Calculated properties

(-111)-oriented monoclinic HfO2 after surface hydroxylation (2.3 × 10¹⁴ terminal and 2.3 × 10¹⁴ bridging OH groups/cm²), surface O atom (bonded to H and Hf, and to Si of the adsorbate; 0.3 Å above the adsorbate-free surface's top heavy atom) beside intact adsorbed SiMeCl3, coverage = 0.76/nm2; r2SCAN ΔSCF on r2SCAN+rVV10 geometries (remark: its lab check passed, but had no case like this; at best metastable, as a reacted form is lower); O 1s core ionization energy (relative to the vacuum level of the surface with no adsorbate, calibrated using one experimental peak) 538.21 eV; ΔEB(O 1s) relative to the substrate line 3.00 eV; ΔBE_initial(O 1s) vs. substrate peak 1.80 eV; final-state contribution to the O 1s core-level shift relative to the substrate peak 1.20 eV
TaOClBr monolayer adopting the NbOI2 structure, bridging Cl and Br alternating, metals dimerized across Cl, geometry optimization started from a polar phase; PBEsol (remark: not checked against measurements; it has no polar well); lattice vector length along the metal-oxygen chain axis 3.842 Å; halogen-bridged lattice constant 6.796 Å; separation of the two outermost atomic planes 3.89 Å; dimerization of the metal atoms, long minus short metal–metal separation across the halogen bridges 0.993 Å
clean Mo(110) surface, band of the antisymmetric stretch of H bonded to Mo and Si (mixed with the symmetric stretch of H bonded to Mo and Si; 4 modes per cell) at the reacting site after the step Si2H6 → SiH3* + SiH3*, cell covering 1.1 square nanometres; r2SCAN+rVV10 (remark: not checked against measurements; the product may have lower forms); IR intensity per cell with the field normal to the surface 3.6 km/mol
hydroxylated α-cristobalite SiO2(101) (single silanols, 4.9 OH/nm²), band of the Hf-O stretch of OH bonded to Hf (mixed with the antisymmetric Hf-O stretch of O bonded to two Hf; one mode per cell) at the reacting site after the step Hf-O-H* + HfCl4 → Hf-O-HfCl3* + HCl (earlier: HfCl4 binds at O-H and loses Cl as HCl, then H2O replaces the grafted group's Cl with OH, releasing HCl (three times)), cell covering 1.6 square nanometres; r2SCAN+rVV10 (remark: the product may have lower forms); average bond length for the stretching mode 1.959 Å; Cartesian force constant of the bonded pair projected onto the bond axis 20.3 eV/Å²
hydroxylated wurtzite ZnO(0001), with 5.6 bridging OH per nm², surface O atom (bonded to H and Zn, and to In of the adsorbate; donating an H bond to O; 0.6 Å above the adsorbate-free surface's top heavy atom) beside the adsorbed product of the step O-InEt2* + H2O → O-InEt(OH)* + C2H6 (earlier: InEt3 binds at O-H and loses Et as C2H6), coverage 0.92 per nm²; r2SCAN+rVV10 (remark: the slab has an unscreened polarization field; the product may have lower forms); d(O–H) 0.97 Å; d(O–Zn) 1.99 Å; d(O–In_ads) 2.16 Å; r(H···O) as hydrogen-bond donor 2.23 Å
Ba/Nb co-doped orthorhombic Pbcn ZrO2 with 6.25% Ba and 12.5% Nb on the cation sites, zero stress, one Zr26Nb4Ba2O64 special quasirandom structure (SQS); r2SCAN+rVV10; mean Nb charge state from Bader partitioning, positive for electron loss 2.88 e; mean Zr charge state from Bader partitioning, positive for electron loss 2.69 e; mean Ba charge state from Bader partitioning, positive for electron loss 1.57 e; mean O charge state from Bader partitioning, positive for electron loss -1.32 e
Cu2O (Pn-3m), Zn on Cu's site next to Zn on Cu's site, charge 0, atom: O with 3 Cu at 1.82 to 1.89 Å and 1 Zn at 1.96 Å, 2.0 Å from the defect; r2SCAN; ground-state partial charge on oxygen from Bader analysis -1.13 e; shift in the QTAIM atomic charge of O from its value in the defect-free crystal -0.03 e
zinc-blende GaAs, pair made of a vacant Ga site and an As-on-Ga antisite defect, charge -2, spin 1/2, about Cs symmetry, nucleus: As with 2 Ga at 2.47 Å and 1 As at 2.50 Å, 4.36 Å from the atom with the most spin; PBEsol on HSE06 geometries (remark: the isotropic part lacks core polarization; in a test radical the isotropic part was over 25% off the all-electron value); ⁷⁵As isotropic hfcc -6.32 MHz; ⁷⁵As dipolar hyperfine coupling A_dip (A∥ = A_iso + 2A_dip) 34.1 MHz
intragranular diffusion of Al in bulk Cu; RPBE (remark: the same calculation in r2SCAN missed its lab check); energy of the Al_Cu–V_Cu pair relative to the most stable Al state there 0.99 eV
amorphous In-Zn oxide (In:Zn = 1:1), O atom (bonded to 4 Zn; 3.41 Å from the defect) at interstitial H (charge -1; as a hydroxyl; nearest metals Zn at 2.4 Å, Zn at 2.5 Å, Zn at 2.6 Å, Zn at 2.8 Å and In at 3.3 Å); r2SCAN (remark: not checked against measurements; a learned potential made the glass; it may ionize in a larger cell; metals trap two of the electrons, and in HSE06 such forms are almost never as stable as charge +1; without the cell's charged background, about 0.2 eV higher per unit of positive charge; with the core hole its sign may differ); O 1s XPS binding energy shift (initial-state approximation) referenced to the mean of all O sites in the defect-free film -0.28 eV; initial-state oxygen 1s core-electron binding energy minus that of the same atom without the defect -0.27 eV
bare Ru(0001), surface Ru atom (bonded to 9 Ru, and to Mo of the adsorbate; 0.1 Å below the adsorbate-free surface's top heavy atom) beside intact adsorbed Mo(NtBu)2(NMe2)2, coverage 0.63 per nm²; r2SCAN on r2SCAN+rVV10 geometries (remark: partly dissociated, with a bond stretched by over 18%); initial-state Bader charge of Ru (no core hole) -0.16 e; Q_Bader of Ru (final state, incl. core-hole charge) -0.45 e
gas-phase ion-pair formation e⁻ + TeH(OtBu) → Te(OtBu)⁺ + H⁻ + e⁻; B2GP-PLYP-D3(BJ)//ωB97X-D3(BJ) (remark: not checked against measurements); thermochemical threshold at 0 K 9.83 eV
the aqueous cleavage of the W-O bond of WO2(OH)-OWO2OH (a cluster model of WO3) by HF2⁻, 6 further explicit waters, etchant at 1 mol/L, a path on which the metal first binds the new group; PBE0-D3(BJ)/SMD//B3LYP-D4 (remark: this method missed its lab check; the change with temperature is unreliable; the metal has fewer neighbors than in many solids, so may react far more easily than its film; the metal may hold too few waters; ωB97M-V's barriers on metals are below measured ones; forms with a further bridge, which can be much lower, were left out); log10(k_Eyring/s⁻¹) per bond at 80 °C with 1 mol/L etchant 4.6
amorphous mixed oxide of indium, gallium and zinc in the atomic proportions 1:4:1, O atom (bonded to 1 In, 1 Ga and 1 Zn; 1.77 Å from the defect) at interstitial H (charge -1; as a hydroxyl; nearest metals Ga at 2.3 Å, Zn at 2.6 Å, Ga at 2.6 Å, In at 2.8 Å and Zn at 2.9 Å); r2SCAN (remark: such values missed their lab check; a learned potential made the glass; metals trap two of the electrons, and in HSE06 such forms are almost never as stable as charge +1; includes a lasting rearrangement of the glass); ¹⁷O quadrupolar coupling constant C_Q -3.43 MHz; quadrupole asymmetry parameter η 0.81
AlCl3 adsorbed on Al-terminated RuAl(100) precovered with 1.9 tmm per nm², 1.07 nm² cell, tmm: trimethylenemethane; rev-vdW-DF2; d(Al_ads–Ru_surf), shortest 2.49 Å; shortest aluminum-aluminum bond from adsorbate to surface 2.71 Å; d(Cl_ads–Al_surf), shortest 2.40 Å; longest Al-Cl bond length in the adsorbate 2.31 Å
hydrogen-terminated silicon (100)-(2×1) with one hydrogen atom at each end of every dimer, band of the symmetric Si-C stretch of CH3 bonded to Si (mixed with the bend of SiH bonded to three Si; one mode per cell) at the reacting site after the step Si-H* + SiMe3Cl → Si-SiMe3* + HCl, cell covering 1.2 square nanometres; r2SCAN+rVV10 (remark: the product may have lower forms); band position (harmonic approximation) 624 1/cm
hydrogen-passivated germanium (110) surface, neutral Se atom on Ge's site, cell cross-section 1.36 nm² parallel to the surface; HSE06-D3(BJ)//r2SCAN+rVV10 (remark: r2SCAN+rVV10 missed its lab check; includes a rearrangement of the surface); E_seg(6→2), negative = favourable -0.54 eV
Co (P6_3/mmc), free-standing 2.98 nm thick (10-10) film, 28 atomic planes, both surfaces ending in Co 0.71 Å above the adjacent plane as cut; r2SCAN on rescaled PBEsol geometries (remark: a lower magnetic state may have been missed); Fermi-level DOS per atom 0.800 states/(eV atom)
hydroxylated α-Al2O3(0001), with 15.3 bridging OH per nm², reaction O-InMe2* + H2O → O-InMe(OH)* + CH4 (co-reactant's ligand exchange; following O-H* + InMe3 → O-InMe2* + CH4; the grafted In is bonded to one O and one OH of the surface), calculated in a cell of 1.37 square nanometers; HSE06-D3(BJ)//r2SCAN+rVV10 (remark: r2SCAN+rVV10 missed its lab check on barriers); activation energy from the adsorbed state 1.08 eV; energy of the transition state with respect to the infinitely separated reactants 0.40 eV; backward activation energy from the adsorbed product complex 1.28 eV
4H-SiC, Nb substitutional on Si, 1×10²⁰ neutral defects per cm³ on Si k sites of the 4H polytype, 1 unpaired electron each; HSE06 (partly with r2SCAN force constants) + T-matrix and Boltzmann transport (remark: the same calculation in r2SCAN missed its lab check; leaves out scattering by the defect's spin or reorientation; rough, as its electronic state depends on the k-points; the force constants are rough); phonon thermal conductivity normal to the c-axis at 300 K 133 W m⁻¹ K⁻¹; κph(300 K) along c 122 W m⁻¹ K⁻¹
alpha-GaN, pair made of interstitial Li and a Fe substitutional on Ga, charge 0, spin 2, about Cs symmetry, nucleus: N with 1 Li at 1.89 Å, 3 Ga at 1.93 to 1.97 Å and 1 Fe at 2.15 Å, 2.15 Å from the atom with the most spin, mean of 2 alike; PBEsol on HSE06 geometries; isotropic ¹⁴N hfcc 3.88 MHz; dipolar hyperfine coupling T of ¹⁴N (A∥ = A_iso + 2T) 0.82 MHz; ¹⁴N NQCC -0.93 MHz; N↑ − N↓ in the atom's Voronoi cell 0.076 electrons
amorphous In-Ga-Zn oxide (In:Ga:Zn = 1:2:1), Zn atom (bonded to 4 O; 2.74 Å from the defect) at an O vacancy (charge +2; the missing O was bonded to 1 In and 2 Ga; nearest metals In at 2.4 Å, Ga at 2.4 Å, Zn at 2.7 Å, Zn at 2.8 Å and Zn at 3.0 Å); r2SCAN (remark: such values missed their lab check; a learned potential made the glass); C_Q (e²qQ/h) of ⁶⁷Zn 13.7 MHz; quadrupole asymmetry parameter η 0.78
pristine (100) face of ZrN, ordered monolayer of the thiol C12H26S (R-SH → RS* + ½ H2, R = dodecyl), 3.82 molecules/nm², 2 per cell; rev-vdW-DF2 (remark: this kind of calculation missed its lab check; such tilts were far too large); mean chain tilt from the substrate normal 49.5 deg
gaseous GaClBr2, name: dibromochlorogallium; binary-encounter-Bethe (BEB) theory on G0W0 levels//ωB97X-D3(BJ) (remark: this method missed its lab check); maximum total ionisation cross section by electron impact 13.9 Å²